crystal; symmetry; functional; energy of formation [eV/atom]
La2SbBr2; P-3m1; r2SCAN+D3(BJ); -2.0